- TiMo (Cmme), (010) surface, 4.5 Å film: EAM (force field) surface energy 1.75 J/m2
- (100) Al6Co2RhRu3 surface (P2/m), 18.6 Å film: r²SCAN (remark: doubtful: it includes the strain energy of another functional's geometry) surface energy 2.53 J/m2
- (11-20) silver tantalate surface (R-3c), 11.0 Å film: GGA-PBEsol surface energy 0.91 J/m2
- (111) palladium diselenide surface (Pa-3), 10.9 Å film: GGA-PBE surface energy 0.59 J/m2